DFT results

Zr<sub>2</sub>HfBa<sub>3</sub>O<sub>9</sub> (P-3m1, #164), calculated at 600 K; r2SCAN; a-axis phonon thermal conductivity κ<sub>ph</sub>: 2.6 W m-1 K-1; LTC along the b-axis: 2.6 W m-1 K-1; κ<sub>ph</sub> ∥ c: 2.3 W m-1 K-1